When CrMoF6 [R-3] (at 300 K) is calculated with r2SCAN+U, the percentage ratio of third-order to harmonic forces under classical thermal sampling is 18, the percent of heat-carrying phonon scattering due to four-phonon processes is 8 and the coherences' conductivity κC as a percentage of total lattice thermal conductivity is 3.